DFT results

1. clean AlN(10-10) surface, surface Al atom (bonded to 4 N, and to Zr of the adsorbate; 1.0 Å below the adsorbate-free surface's top heavy atom) beside reacted ZrCp(NMe2)3 (split into C9H17N2Zr (on Al and N) and C2H6N (on Al)), adsorbed at a surface density of 0.59 × 10¹⁴ per cm²: PBEsol ΔSCF on r2SCAN+rVV10 geometries (remark: its lab check passed, but had no case like this; other products may be lower) ΔEB(Al 2p3/2) relative to the substrate line 0.17 eV